Formula, System, Method, Result
the fifth intermediate in the aqueous cleavage of the Si-N bond of Si(NH2)2F-NHSiH3 (a cluster model of silicon nitride) by water (helped by NH4⁺), "3 further explicit waters, etchant at 1 mol/L, associative path; at this point: adduct", B3LYP-D4/C-PCM, internuclear distance of the scissile Si–N bond to the leaving group 1.814 angstrom
"intermediate 2 of the aqueous Si(NH2)3-NHSi(CH3)3 + HF reaction (Si-N bond breaking, cluster model of SiCN)", "3 further explicit waters, etchant at 1 mol/L, associative path; at this point: adduct", B3LYP-D4/C-PCM, internuclear distance of the scissile Si–N bond to the leaving group 1.849 angstrom; new-bond length d(Si–F) 1.703 angstrom; angle between the newly bound group and the leaving group at the reaction center 90 °
transition state of the gas-phase reaction Si(CH3)2(N(CH3)2)2 + HOSiH2OSiH2OH → Si(CH3)2(N(CH3)2)(OSiH2OSiH2OH) + HN(CH3)2, singlet path; second reactant: a molecular model of a pair of neighbouring silanols; surface modeled: silica, ωB97X-D3(BJ), length of the breaking Si–N bond 1.94 angstrom; bond order (Mayer) of the Si–N bond undergoing cleavage 0.71; length of the breaking H–O bond 1.77 angstrom; bond order (Mayer) of the H–O bond undergoing cleavage 0.08; r(Si–O) for the bond being formed 2.23 angstrom; forming-bond Si-O Mayer BO 0.32
the first transition state in the aqueous cleavage of the Si-N bond of Si(NH2)2F-NHSiH3 (a cluster model of silicon nitride) by water (helped by NH4⁺), "3 further explicit waters, etchant at 1 mol/L, associative path; at this point: Si-O forms", B3LYP-D4/C-PCM, internuclear distance of the scissile Si–N bond to the leaving group 1.714 angstrom; imaginary frequency (absolute value) 38 cm⁻¹; bond-forming Si–O distance 2.710 angstrom; ∠(incoming group···central atom–leaving group) 80 °
second transition state in the aqueous cleavage of the Si-N bond of Si(CH3)(OH)2-NHSiH3 (a cluster model of SiCN) by acid hydrolysis with H3O⁺, "3 further explicit waters, etchant at 1 mol/L, associative path; at this point: Si-N breaks and H transfer", B3LYP-D4/C-PCM, internuclear distance of the scissile Si–N bond to the leaving group 2.111 angstrom; imaginary frequency (absolute value) 443 cm⁻¹
the fourth intermediate in the aqueous cleavage of the Si-N bond of SiH(NH2)2-NHSiH3 (a cluster model of hydrogen-rich nitride or polysilazane) by HF, "3 further explicit waters, etchant at 1 mol/L, associative path; at this point: adduct", B3LYP-D4/C-PCM, internuclear distance of the scissile Si–N bond to the leaving group 1.962 angstrom
second transition state for cleavage of the Si-N bond in the silicon nitride cluster model Si(NHSiH3)2F-NHSiH3 by aqueous OH⁻, "3 further explicit waters, etchant at 1 mol/L, associative path; at this point: H transfer", B3LYP-D4/C-PCM, internuclear distance of the scissile Si–N bond to the leaving group 1.919 angstrom; imaginary frequency (absolute value) 963 cm⁻¹
transition state of the gas-phase reaction Si(CH3)2(N(CH3)2)2 + SiCl(OSiH3)3 → SiCl(CH3)2(N(CH3)2) + Si(OSiH3)3(N(CH3)2), singlet path; second reactant: a molecular model of a chloride; surface modeled: silica, ωB97X-D3(BJ), r(Si–N) for the bond being formed 1.77 angstrom; forming-bond Si-N Mayer BO 0.95